First-principles data

r²SCAN+D3(BJ) gives a neutral Si vacancy in willemite-II Si3N4 (space group I-43d) (28-atom cell, Si-rich) (remark: doubtful: it includes the strain energy of another functional's geometry) a ΔE$_f$ of 10.73 eV. HSE06@PBE predicts that baddeleyite-type HfO$_2$ has a calculated electronic band gap of 5.83 eV. When it is measured, the band gap is 6.0 eV (monoclinic, approximate).